Calculated properties

formula; symmetry; case; theory; remark; result
SnPbInI7; Cm; -; GGA-PBEsol; -; ΘD (elastic) 116.0 K
In5As4Sb; I-4, #82; -; r²SCAN+rVV10; doubtful: it includes the strain energy of another functional's geometry; formation energy per atom -0.32 eV per atom
MgHg4Se5; R3m, #160; -; PET-MAD-S 1.6 (machine-learned potential); -; formation energy per atom -0.49 eV per atom
Ca2DyO3; P-3m1, #164; -; GGA-PBEsol; -; volume per atom 13.6 Å3/atom
NbAg5; P4/mmm, #123; -; GGA-PBEsol; without LO-TO splitting; highest Γ-point phonon frequency 194 cm^-1
PdIn; Pm-3m; +2.25% uniaxial strain along [111], other dimensions held; HSE; -; "DOS within ~0.2 eV of EF 0.270 states/eV per atom; Fermi-surface average of vF 12.80 10⁵ m/s; E_strained − E_unstrained 5.885 meV atom⁻¹; uniaxial stress (tension positive) 4.178 GPa"
Se2Br; C2/m, #12; keeping the Se2Cl lattice; r²SCAN+D3(BJ); without LO-TO splitting; highest Γ-point phonon frequency 269 cm^-1
TaTiMoS6; P3m1, #156; -; HSE06+D3(BJ); -; DOS within ~0.2 eV of EF 0.198 states/eV per atom
ZnMoN2; P63/mmc, #194; ε_biax = -0.75% in the (10-10) plane; HSE; -; calculated band gap 0.98 eV
NaBa4CuC2O10; I-42m; at 3 GPa; r²SCAN; -; volume per atom 14.0 Å3/atom
CdHgSe2; Cm, #8; ε_biax = +0.75% in the (001) plane; Stillinger-Weber (force field); -; volume per atom 28.1 Å3/atom
In2ZnSnN4; Pm, #6; -; MACE-MPA-0+D3(BJ) (machine-learned potential); -; volume per atom 14.7 Å3/atom